| formula | symmetry | theory | absorption cross section per unit volume of a small sphere in water from 400 to 700 nm [μm²/μm³] | absorption cross section per unit volume of a small sphere in water from 700 to 1350 nm [μm²/μm³] |
|---|---|---|---|---|
| Ca2PtSn3 | Cm | r²SCAN | 14 | 5.2 |